First-principles data

Task: estimate the HSE06 (relaxed in HSE06) result for Cl on O's site in amorphous InGaZnO4 (at an O site originally bonded to Ga at 1.82 Å, Zn at 2.01 Å, In at 2.11 Å, Fermi level at the conduction band minimum, against ½Cl2 and ½O2) (remark: a learned potential made the glass; not checked against measurements; one site in one model).
Answer: E_f (q = +1) 1.92 eV

Task: estimate the rev-vdW-DF2 result for CHOH* → COH* + H* on Mo(110) (remark: not checked against measurements).
Answer: reaction energy with each species adsorbed separately -0.76 eV